Task: estimate the DFT-PBEsol result for Cd1 I4 Li2 (space group P-42m, #111) (remark: without LO-TO splitting).
Answer: highest optical phonon frequency at Γ 309 1/cm

Task: estimate the DFT-PBEsol result for As1 Cu1 O4 Pb1 (space group P-1, #2) (+1.5% biaxial strain in the (001) plane) (remark: without LO-TO splitting).
Answer: highest optical phonon frequency at Γ 778 1/cm

Task: estimate the DFT-r2SCAN result for AlB2N3 (space group Cmc21) (+3% biaxial strain in the (001) plane, other dimensions held).
Answer: strain energy 30.27 meV atom⁻¹ and direction-averaged in-plane stress σip (positive for tension) 21.47 GPa

Q: What does DFT-r2SCAN give for LuHgOS (space group Cmme)?
A: The lowest zone-centre optic mode frequency (negative when imaginary) is -176.5 1/cm.